Computed values

EV93 predicts that the (110) face of intermetallic Nb₂WMo₈ in C2/m (9.3 Å thick film) has a density of states within about 0.2 eV of the Fermi level of 0.867 states/eV per atom. DFT (PBEsol) predicts that a (10-10)-oriented film of intermetallic SrLa₂Cu₆ (~13 Å slab cut parallel to {11-20} of the hexagonal parent structure, with Ag occupying the outermost Cu sites) has a work function of 3.7 eV. r2SCAN meta-GGA predicts that AgAuSb₂Te₂ in Cm has a volume of 29 Å³ per atom. DFT (PBEsol) predicts that Fe5NiAl6 in Cmmm (remark: without LO-TO splitting) has a highest zone-center phonon frequency of 394 cm⁻¹.